DFT results

cubic Na3SbSe4 [I-43m] (-1% biaxial strain in the (001) plane) was studied in GGA-PBEsol, where its lowest optical-branch frequency at the BZ center (negative for an imaginary mode) equals 58.84 cm⁻¹.